DFT results

| Formula | Space group | System | Theory | Remark | Result |
|---|---|---|---|---|---|
| MoF₆ on NH-precovered Mo(110) (10.7 NH/nm²) | - | supercell area of 1.12 nm² | rev-vdW-DF2 | - | sum of net atomic Bader charges over the adsorbate -1.35 e; adsorption-induced work function change 2.13 eV; top harmonic vibrational frequency of the adsorbed species 628 cm⁻¹ |
| amorphous gallium-zinc oxide (1:5 Ga:Zn) | - | O atom (bonded to 4 Zn; 3.17 Å from the defect) at an O vacancy (charge 0; the missing O was bonded to 1 Ga and 2 Zn; nearest metals Ga at 1.6 Å, Zn at 1.7 Å, Zn at 2.4 Å, Zn at 2.8 Å and Zn at 2.8 Å) | DFT-r2SCAN | not checked against measurements; a learned potential made the glass; with the core hole its sign may differ | initial-state O 1s core-level shift (CLS) from the mean O binding energy in the defect-free film -0.37 eV; O 1s BE shift (initial state only, same atom, defective minus pristine) 0.02 eV |
| Si(111) whose top-layer Si atoms each carry one F | - | etch step (*Si)3Si• + IF5(g) → (*Si)3SiF + IF4(g) (the dangling bond taking F from IF5), 1.15 nm² supercell | HSE06-D3(BJ)//r2SCAN+rVV10 with a CCSD(T) cluster correction | not checked against measurements | adsorption energy E_ads prior to reaction, with negative values for exothermic adsorption -0.34 eV; ΔE_r from isolated reactants to desorbed products -1.60 eV; E(adsorbed products) − E(separated reactants) -1.78 eV; product desorption energy 0.19 eV |
| perovskite SrTiO₃ with 1 Ga and 1 Ta both substituting for Ti per 4 formula units | - | stress-free P4 cell, most stable ordering found, pseudocubic frame with a ≤ b ≤ c | DFT-PBEsol | the same calculation in r2SCAN+rVV10 missed its lab check; functionals disagree on whether it's polar; the cell is polar, so this may be a frozen ferroelectric's response; omits the quantum motion that keeps real SrTiO3 non-polar | soft TO mode frequency for E ∥ a 94 cm⁻¹; frequency of the soft mode polarized along b 94 cm⁻¹; polar soft-mode frequency ω_SM along c 111 cm⁻¹; soft-mode fraction of the ionic dielectric constant along a 0.13; soft-mode dielectric strength normalised to the sum over all polar phonons (E ∥ b) 0.13; Δε_soft/ε_ion along c 0.15 |
| low-density a-InGaZnO₄ model with ρ = 4.75 g·cm⁻³ | - | O atom (bonded to 3 In and 1 Zn; 3.67 Å from the defect) at an O vacancy (charge +2; the missing O was bonded to 1 In, 1 Ga and 1 Zn; nearest metals In at 2.4 Å, Zn at 2.5 Å, Ga at 3.0 Å, Ga at 3.4 Å and Zn at 3.8 Å) | LAK on r2SCAN geometries | such values missed their lab check; a learned potential made the glass; includes a lasting rearrangement of the glass | ¹⁷O quadrupolar coupling constant C_Q 1.71 MHz |
| gaseous SiH2ClBr⁻ | - | doublet, anion of: bromochlorosilane | ωB97X-D3(BJ) | - | Si Hirshfeld charge 0.04 e; Hirshfeld (stockholder) charge of each H atom -0.11 e; Cl Hirshfeld charge -0.38 e; Br Hirshfeld charge -0.44 e; spin population (Hirshfeld) of the silicon atom 0.61; Hirshfeld N_α − N_β for each H atom 0.03 |
| clean SnO₂(110) (rutile) | - | top Sn atom (originally bonded to 5 O) carrying 1 CF3COO (the surface has 1 H on its O atoms), 1.29 nm² supercell | r2SCAN+rVV10 | sensitive to the slab's thickness | Bader partial charge on the tin atom 2.61 e; sum of the Bader charges of the ligands -0.69 e; Sn atom outward displacement 0.09 angstrom; d_min(Sn–surface) 2.04 angstrom; remaining back-bond count of the Sn atom to the surface 5 |
| MgO:Ba (rock salt, 4 Ba_Mg in 16 f.u.) | - | single SQS, zero stress, space group P1, pseudocubic axes with a ≤ b ≤ c | DFT (LDA) | not checked against measurements; the rock-salt cell is probably only metastable; the rock-salt cell is partly reconstructed | lattice parameter a 4.565 angstrom; b-axis lattice constant 4.671 angstrom; c-axis lattice constant 4.702 angstrom; formula unit volume V_fu 25.03 Å³; maximum deviation of the cell angles from 90° 2.2 deg |
| amorphous indium-zinc oxide (2:1 In:Zn) | - | H on metal at an O vacancy holding one H (charge +1) | DFT-r2SCAN | such values missed their lab check, which had only other elements; a learned potential made the glass; some sites include a lasting rearrangement of the glass | unsigned quadrupolar coupling C_Q of the ²H nucleus, average of 6 sites 0.060 MHz; smallest absolute ²H quadrupole coupling constant C_Q among 6 sites 0.048 MHz; largest absolute ²H quadrupole coupling constant C_Q among 6 sites 0.066 MHz; 1σ variation over 6 sites in the unsigned ²H NMR quadrupolar coupling C_Q 0.007 MHz |
| hydrogen transfer from adsorbed NH₂ to the Si-terminated (101̄1) surface of hexagonal MoSi₂ to form adsorbed NH | - | - | harmonic transition-state theory on optB88-vdW//rev-vdW-DF2 | the same calculation in rev-vdW-DF2 missed its lab check on barriers | lg(k_fwd/s⁻¹) at 200 °C 0.7; lg(k_fwd/s⁻¹) at 300 °C 2.9; lg(k_fwd/s⁻¹) at 400 °C 4.5; log10 of the site-normalized backward rate constant in s⁻¹ at unit coverages, 300 °C 2.7 |
| Au₂YSi₂ | #139 | - | r2SCAN + Boltzmann transport | this method missed its lab check | electron mean free path λ along a at 295 K, from the ρλ product and the phonon-limited resistivity 9.71 nm; λ_c at 295 K, electron mean free path from (ρλ)_c/ρ_ph,c 8.84 nm; a-axis electron mean free path at 295 K (current-weighted average) 10.4 nm; current-weighted electron mean free path along the c axis at 295 K 9.23 nm |
| 5-atom ruthenium cluster supported on hydroxylated α-Al₂O₃(0001) bearing 15.3 bridging OH per square nanometre | - | not reacted with the substrate | r2SCAN+rVV10 | this method missed its lab check; the program warned about an electronic state; the flat form isn't level | energy of the heaped or upright form less the flat-lying form -0.75 eV |
| two-atom system of uncharged Sc and Zr in free space | - | zero of energy at infinitely separated atoms, lowest electronic state obtained | scalar-relativistic MP2 | not checked against measurements; far from CCSD(T), as second order isn't enough | two-body interaction energy at 1.5 Å separation 11.21 eV; two-body interaction energy at 1.6 Å separation 5.939 eV |
| PdAsS | P213 | r2SCAN structure | r2SCAN + Boltzmann transport with a constant mean free path | this method missed its lab check; the mean Hall coefficient's sign depends on the scattering that is assumed | ordinary low-field Hall coefficient R_H at 295 K (negative for electrons) 5.04 ×10⁻¹⁰ m³/C |
| ZrO₂:Sr (Pca2₁, 3.12% cation-site substitution, 1.56% of O sites vacant for charge balance) | - | (001) film, -3% biaxial strain, Zr₃₁SrO₆₃ SQS cell, homogeneous polarization switching via Pbcm with O crossing the cation planes | DFT (LDA) | not checked against measurements | barrier height for polarization switching 101.5 meV per formula unit; ΔE(reversed − initial), same dopant site occupancy -0.2 meV per formula unit; half of the polarisation reversal 2P_s along the c-axis 63.8 μC cm⁻² |
| an N dangling bond (backed by three Ga) near the interface of Si3N4 on the polar faces of Al0.25Ga0.75N | - | 0.9 Å into the Al0.25Ga0.75N from interface 2, the N face, (000-1), of Al0.25Ga0.75N against Si3N4, total charge 0, reaction: N-H + H′2 → N-H′ + HH′ | DFT-r2SCAN | one path at one site in one model; an end point may not be fully relaxed; not checked against measurements | energy of the initial state with respect to a lone neutral passivated site and a free H₂ molecule 0.83 eV |
| monoclinic (P21/c) Hf0.5Zr0.5O2 with Al on 12.5% of the cation sites and Ta on 12.5% of the cation sites | - | stress-free, one quasi-random Hf12Zr12Al4Ta4O64 cell | r2SCAN+rVV10 | not checked against measurements | average ion-clamped dielectric constant ε_∞ 4.69 |
| clean Ru(0001) surface | - | tetraisopropoxohafnium adsorbed on a full inhibitor layer of aniline (bound by aniline → C6H6N* + ½ H2; 1.9 per nm²), less one molecule per cell,, surface cell area 1.57 nm² | transition-state theory on optB88-vdW//r2SCAN+rVV10 | not checked against measurements; with estimated vibrations | Arrhenius activation energy for molecular desorption (250 °C) 2.50 eV; log10 of the molecular desorption rate constant in s⁻¹ at 150 °C -8.3; log10 of the molecular desorption rate constant in s⁻¹ at 250 °C -2.6; log10 of the molecular desorption rate constant in s⁻¹ at 350 °C 1.3 |
| hexagonal lanthanum sesquioxide | #164 | N-H pair (N_{O}–Hᵢ), most favourable atomic arrangement for each defect charge | DFT-HSE06 | the pair may not be bound; not checked against measurements | lowest principal value of the force dipole tensor at defect charge q = -2, Fermi level at the top of the valence band (positive when it dilates the crystal) 4.2 eV; middle principal elastic dipole moment at charge -2, Fermi level at VBM (sign convention: positive expands the crystal) 8.8 eV; largest principal value of the elastic dipole tensor in charge state -2 with the Fermi level at the VBM (positive for lattice expansion) 8.8 eV |
| reaction Ru(EtCp)* + H* → Ru* + EtCpH* on Al-terminated RuAl(100) | - | EtCpH: 1-ethylcyclopentadiene | harmonic transition-state theory on optB88-vdW//rev-vdW-DF2 | the same calculation in rev-vdW-DF2 missed its lab check on barriers; the saddle is only one stage's, and another may be higher; a much lower path may exist; DFT didn't follow the whole path | base-10 logarithm of the per-site forward rate constant in s⁻¹ at 200 °C and unit coverages -13.2; base-10 logarithm of the per-site forward rate constant in s⁻¹ at 300 °C and unit coverages -8.5; base-10 logarithm of the per-site forward rate constant in s⁻¹ at 400 °C and unit coverages -5.3; log10 of the site-normalized backward rate constant in s⁻¹ at unit coverages, 300 °C 5.8 |
| dehydrated a-SiO₂ (strained, exposed Si sites, 1.4 free OH nm⁻²) | - | surface O atom (bonded to Si, and to C of the adsorbate; 1.8 Å below the adsorbate-free surface's top heavy atom) beside reacted CF2 (inserted into a surface Si-O bond), coverage = 0.69/nm2 | HSE06 ΔSCF on r2SCAN+rVV10 geometries | its lab check passed, but had no case like this; one small patch, and a learned potential made the glass; the surface is metastable, as it has a lower form; other products may be lower | BE(O 1s) relative to E_vac of the surface prior to adsorption (single-line experimental calibration) 538.80 eV; O 1s chemical shift referenced to the substrate's own O 1s line 0.64 eV |
| (2×1) Ge(100) with one hydrogen atom chemisorbed on each atom of the surface dimers | - | etch step (*Ge)2GeF2 + HF(g) → (*Ge)GeF3 + *GeH (HF breaking the Ge-Ge back bond; once the site has reacted with 1 HF), cell area 1.28 nm² | rev-vdW-DF2//r2SCAN+rVV10 | r2SCAN+rVV10 missed its lab check on barriers | activation energy E_a with respect to the adsorbed reactant state 1.79 eV; ΔE_TS vs. isolated reactants 1.35 eV; reverse barrier 1.35 eV |
| amorphous 3:1:2 indium-gallium-zinc oxide | - | Zn atom (bonded to 4 O at 1.89 to 2.39 Å), pristine structure from quench run 3 | LAK on r2SCAN geometries | such values missed their lab check; a learned potential made the glass | C_Q (e²qQ/h) of ⁶⁷Zn 42.1 MHz |
| bare Ru(0001) versus amorphous Si3N4 with 4.3 NH2 and 4.3 NH per nm² | - | initial uptake of tricarbonyl(2,3-dimethylbutadiene)ruthenium after the inhibitor aniline (100 Pa; a layer with a one-molecule gap in each cell wherever it stays), precursor at 10 Pa | transition-state theory on r2SCAN+rVV10 (no better than guessing on published processes) | this method missed its lab check on sticking probabilities; first steps on ideal surfaces, not a film's selectivity; one patch of a glass that a learned potential made; the slab has a lower form; this approach missed its lab check on selectivity; uptake on Ru(0001) may be too high | log10 of the uptake rate ratio of Ru(0001) to Si₃N₄ at 150 °C 17.0; log10 of the uptake rate ratio of Ru(0001) to Si₃N₄ at 250 °C 14.6; log10 of the uptake rate ratio of Ru(0001) to Si₃N₄ at 350 °C 12.9 |
| amorphous 1:3:2 indium-gallium-zinc oxide | - | Ga atom (neighbours O at 1.87, 1.88 and 1.92 Å; H at 1.59 Å; nearest metal Zn at 2.85 Å; 1.59 Å from the defect) at an O vacancy holding two H (charge +2; as one H on metal and a hydroxyl; the missing O was bonded to 1 Ga and 3 Zn; nearest metals Ga at 1.7 Å, Zn at 2.1 Å, Zn at 2.2 Å, Zn at 2.7 Å and Ga at 3.0 Å) | HSE06 on r2SCAN geometries | such values missed their lab check; a learned potential made the glass; includes a lasting rearrangement of the glass | C_Q (e²qQ/h) of ⁷¹Ga -10.5 MHz; EFG tensor asymmetry 0.65 |
| acid dissociation C₈H₅O₄⁻ ⇌ C₈H₄O₄²⁻ + H⁺ in aqueous solution | - | ligand, in any protonation state: phthalate | ωB97M-V/SMD//B3LYP-D4 with 12 explicit outer waters | the method's mean absolute error on like measurements is 1.1 log units | pKa (25 °C) 3.5; standard Gibbs energy of reaction (Δ_rG°) at 25 °C 20.3 kJ mol⁻¹ |
| amorphous In-Ga oxide (In:Ga = 3:1) | - | O atom (neighbours In at 2.02 Å (which has 6 O), In at 2.04 Å (5 O), In at 2.06 Å (4 O); 2.4 Å from the defect) at interstitial H (charge -1; as H on metal; nearest metals In at 1.9 Å, In at 2.0 Å, In at 3.2 Å, In at 3.4 Å and In at 3.5 Å) | HSE06 ΔSCF on r2SCAN geometries | not checked against measurements; a learned potential made the glass; usually not the lowest form at this charge; without the cell's charged background, about 0.2 eV higher per unit of positive charge | O 1s BE shift vs. mean O BE of the defect-free film -0.65 eV |
| bare Mo(110) versus amorphous SiO2 with 4.1 OH per nm² | - | initial uptake of bis(cyclopentadienyl)dihydridomolybdenum after the inhibitor acetylacetone (enol) (100 Pa; a full layer wherever it stays), precursor at 10 Pa | transition-state theory on rev-vdW-DF2//r2SCAN+rVV10 (no better than guessing on published processes) | this method missed its lab check on sticking probabilities; first steps on ideal surfaces, not a film's selectivity; one patch of a glass that a learned potential made; the limits are for a further step that takes 1 s or no time; the slab has a lower form; this approach missed its lab check on selectivity; uptake on Mo(110) may be too high; uptake on SiO2 may be too high | lower limit of the common logarithm of the Mo(110)-to-SiO₂ uptake-rate ratio at 150 °C -37.6; lower limit of the common logarithm of the Mo(110)-to-SiO₂ uptake-rate ratio at 250 °C -30.6; upper estimate of log10 of the uptake rate on Mo(110) relative to SiO₂ at 150 °C -34.6; upper estimate of log10 of the uptake rate on Mo(110) relative to SiO₂ at 250 °C -28.2 |
| amorphous indium-zinc oxide (5:1 In:Zn) | - | O atom (bonded to 4 In; to 3 In without the defect; 2.70 Å from the defect) at an O vacancy (charge +2; the missing O was bonded to 4 In; nearest metals In at 2.1 Å, In at 2.2 Å, In at 2.4 Å, In at 2.8 Å and In at 3.6 Å) | LAK on r2SCAN geometries | such values missed their lab check; a learned potential made the glass | ¹⁷O quadrupolar coupling constant C_Q 3.85 MHz |
| the aqueous cleavage of the Si-N bond of SiF3-N(SiH3)2 (a cluster model of silicon nitride) by F⁻ with NH4⁺ | - | 3 further explicit waters, etchant at 1 mol/L, its parts already together, associative path | PBE0-D3(BJ)/SMD//B3LYP-D4 | this method missed its lab check; the change with temperature is unreliable; ωB97M-V's Si-N barriers are far below those from measured etch rates | common logarithm of the transition-state theory (TST) rate per bond per second with 1 molar pre-associated etchant at 80 °C 6.1 |
| Si substituting for Cu at the coincidence interface of Al-terminated θ-CuAl2(001) with two sheets of graphene | - | most stable site, one solute atom per 1.08 nm², matched at 3:20 surface cells, rotated by 15°, graphene strained by 3.5% and -0.4% | r2SCAN+rVV10 | an idealized interface, with no sites tried inside the graphene | distance from the Si solute to the nearest Cu atom 2.45 angstrom; distance from the Si solute to the nearest Al atom 2.57 angstrom; Voronoi volume V_V of solute Si 15.7 Å³ |
| excess hydrogen atom in a-WSi₂ | - | ensemble average over cells, no zero-point contribution | DFT-r2SCAN | not checked against measurements; a cell of the glass isn't fully settled; a learned potential made the glass | solution energy per atom at the most stable site relative to H₂ gas 0.04 eV |